Computed values

| Crystal | Space group | System | Method | Remark | Result |
|---|---|---|---|---|---|
| O-doped 2H-WSe₂ (P63/mmc) with 2.08% of Se sites substituted (6.7×10²⁰ cm⁻³) | - | bulk layered crystal, periodic array of neutral dopants, at the undoped r2SCAN+rVV10 lattice, no spin-orbit coupling | r2SCAN on r2SCAN+rVV10 geometries | not checked against measurements | doping-induced shift of the lowest level of the split conduction band edge 0.021 eV; unfolded spectral weight of the lowest component of the split conduction band minimum 71 %; ΔEC on doping, 2nd-lowest sublevel of the split edge 0.069 eV; fraction of conduction-band-edge spectral weight in the second lowest of the split levels 13 %; doping-induced conduction band edge shift ΔEc for the third split level from the bottom 0.130 eV; SW of the third-lowest conduction-band-edge sublevel 11 % |
| SnSSe on ZrS₂ with the S plane at the interface (S-Sn-Se upward), AbC BcA stacking | - | sites lettered from the bottom, anions in capitals, strained to a common lattice | optB86b-vdW | not checked against measurements; sensitive to the choice of valence shells | energy difference ΔE from the AbC AbC configuration 19.73 meV per unit cell; interlayer distance between facing atomic planes 3.026 angstrom |
| Ag interstitial in a-W₃₉Si₂₃N₃₈ | - | relaxed from the largest voids, mean over sites | PBEsol on r2SCAN geometries | the same calculation in r2SCAN missed its lab check; a learned potential made the glass; some hops end in hardly any well; single hops understate the barrier to diffusion | migration barrier of the lowest-energy single hop, relative to its starting site 1.85 eV |
| gallium(III) nitride (GaN) | - | (Li_Ga + Fe_Ga) complex, charge +1, spin 3, about Cs symmetry, nucleus: N with 3 Ga at 1.95 to 1.96 Å and 1 Li at 2.20 Å, 3.85 Å from the atom with the most spin, mean of 2 alike | PBEsol on HSE06 geometries | may be spin-contaminated; not a gapped ground state in this method | ¹⁴N isotropic hyperfine coupling constant 2.17 MHz; axial part b of the ¹⁴N hyperfine interaction (A∥ = a_iso + 2b) 3.43 MHz; CQ(¹⁴N) 1.44 MHz; spin density integrated over the atom's Voronoi cell 0.469 electrons |
| 4H-silicon carbide | - | (Si_C + Cl_C) complex, 4H polytype, charge +2, spin 1/2, on the hexagonal site of C and the quasi-cubic site of C, about Cs symmetry, nucleus: Si with 4 Si at 2.13 to 2.17 Å, part of the defect, 3.41 Å from the atom with the most spin | DD-PBE0 on HSE06 geometries | - | spin density integrated over the atom's Voronoi cell 0.000 electrons |
| zinc-blende ZnS | F-43m | Ge migration by the interstitial mechanism, path: the lowest for long-range travel, charge 0 | r2SCAN meta-GGA | not checked against measurements | migration barrier 0.62 eV |
| the reaction Al(CH3)3* → Al(CH3)2* + CH3* on Mo(321) precovered with 7.2 Cl per nm² | - | 1.11 nm² cell | rev-vdW-DF2 | this method missed its lab check on clean surfaces' barriers; the layer rearranges into a higher form than its reference, and a lower one may exist; the clean surface's value is doubtful | change in apparent activation energy relative to the clean surface, both measured from the gas phase 1.93 eV |
| Si(001)–HfO₂ interface | - | Si atom (bonded to 1 B at 2.08 Å and 3 Si at 2.32 to 2.37 Å; bonded to the added B; 1.9 Å into the Si from the interface) at a Si dangling bond (backed by two Si and one O) with B in place of the Si (charge 0; 0.9 Å into the Si from the interface) in a stack | PBEsol ΔSCF on HSE06 geometries | atoms' shifts narrowly missed their lab check; one small model of the interface; the frozen core made Si's shifts 12% too large in test molecules | Si 2p chemical shift relative to the same atom in the absence of the defect -0.04 eV; initial-state Si 2p binding energy shift relative to the same atom in the defect-free structure -0.05 eV; Si 2p chemical shift due to final-state effects, relative to the same atom in the defect-free system 0.01 eV |